DFT results

Task: estimate the DFT-HSE06 result for a nearest-neighbor Oᵢ–Hᵢ pair in α-quartz SiO₂ (P3₂21) (global-minimum configuration found for each charge state) (remark: the supercell may bias an open shell's anisotropy; not checked against measurements).
Answer: slope of the defect formation energy versus biaxial strain in the (001) plane (tensile positive) for charge state 0 -98 meV/%, minimum ∂E_form/∂ε over orientations, uniaxial tension along [100] with lateral relaxation, charge state 0 -53 meV/% and maximum ∂E_form/∂ε over orientations, uniaxial tension along [100] with lateral relaxation, charge state 0 -39 meV/%